BSE on r²SCAN predicts that Sc2Ti2O7 in C2/c (element: O) has an E_CBM − E_peak for the first O K-edge XANES peak (BSE) of 0.8 eV and a X-ray linear dichroism (XLD) at the oxygen K edge of 1.43 Mb.
BSE on r²SCAN gives Bi1 Cu1 O8 W2 in P-1 (element: O, site: O2) an E_CBM − E_peak for the first O K-edge XANES peak (BSE) of 0.6 eV and a X-ray linear dichroism (XLD) at the oxygen K edge of 2.92 Mb.
BSE on r²SCAN gives Al4SiO8 in P-1 (element: O) an E_CBM − E_peak for the first O K-edge XANES peak (BSE) of -1.7 eV and a X-ray linear dichroism (XLD) at the oxygen K edge of 1.09 Mb.
BSE on r²SCAN gives beta-V2O5 in P21/m (element: O, site: O4) an E_CBM − E_peak for the first O K-edge XANES peak (BSE) of 1.2 eV and a X-ray linear dichroism (XLD) at the oxygen K edge of 8.13 Mb.